According to r2SCAN shifted to the HSE06 gap, Tl3DySc2S6 (C2/m) has a refractive index at 589 nm (along a) of 2.89, a refractive index at 589 nm (along b) of 2.89 and a refractive index at 589 nm (perpendicular to the ab plane) of 3.04.

At the r2SCAN shifted to the HSE06 gap level, K2EuWO4(PO4) (Ibca) shows a refractive index at 589 nm (along a) of 1.66, a refractive index at 589 nm (along b) of 1.73 and a refractive index at 589 nm (along c) of 1.65.

At the r2SCAN shifted to the HSE06 gap level, Cs3BiSb2O6 (P-3m1) shows a refractive index at 589 nm (across c) of 2.28 and a refractive index at 589 nm (along c) of 2.11.

At the r2SCAN+rVV10 shifted to the HSE06 gap level, C16H12CdN6S4 (P2_1/c) shows a refractive index at 589 nm (at 40° from c) of 1.96, a refractive index at 589 nm (along b) of 1.97 and a refractive index at 589 nm (at 48° from a) of 2.38.

According to r2SCAN+rVV10 shifted to the HSE06 gap, Np2O3Cl4 (P-1) has a refractive index at 589 nm (at 17° from c) of 2.34, a refractive index at 589 nm (at 29° from a) of 2.37 and a refractive index at 589 nm (at 23° from b) of 2.44.

According to r2SCAN+rVV10 shifted to the HSE06 gap, Al2SeSBr2 (Cm) has a refractive index at 589 nm (at 58° from a) of 2.00, a refractive index at 589 nm (along b) of 2.07 and a refractive index at 589 nm (at 32° from c) of 2.09.

According to r2SCAN shifted to the HSE06 gap, Eu2AlH7 (C2/c) has a refractive index at 589 nm (at 11° from c) of 2.84, a refractive index at 589 nm (along b) of 2.95 and a refractive index at 589 nm (at 37° from a) of 3.38.

At the r2SCAN shifted to the HSE06 gap level, RhSi3P3 (P2_1) shows a refractive index at 589 nm (nearly perpendicular to the bc plane) of 4.52, a refractive index at 589 nm (along b) of 4.65 and a refractive index at 589 nm (at 10° from c) of 4.80.

At the r2SCAN shifted to the HSE06 gap level, Ba5Zr2N6 (P-1) shows a refractive index at 589 nm (at 48° from c) of 2.63, a refractive index at 589 nm (at 14° from b) of 2.66 and a refractive index at 589 nm (at 36° from a) of 2.74.

At the r2SCAN shifted to the HSE06 gap level, Lu2GeO5 (P2_1/c) shows a refractive index at 589 nm (at 29° from c) of 1.88, a refractive index at 589 nm (at 37° from a) of 1.92 and a refractive index at 589 nm (along b) of 1.92.

According to r2SCAN shifted to the HSE06 gap, MgRuTeO6 (P4_2nm) has a refractive index at 589 nm (across c) of 2.33 and a refractive index at 589 nm (along c) of 2.66.

According to r2SCAN+U shifted to the HSE06 gap, MnSe2O5 (C2/c) has a refractive index at 589 nm (perpendicular to the ab plane) of 1.83, a refractive index at 589 nm (along b) of 2.04 and a refractive index at 589 nm (along a) of 2.09.